At the HSE06 level, ordered Cd0.6Zn0.4S0.6Te0.4 (space group No. 119) shows a calculated widest gap near the Fermi level of 1.488 eV and a calculated gap between filled and empty levels of 1.488 eV.
According to HISS, W3La2O12 (space group No. 15) has a calculated widest gap near the Fermi level of 6.192 eV and a calculated gap between filled and empty levels of 6.192 eV.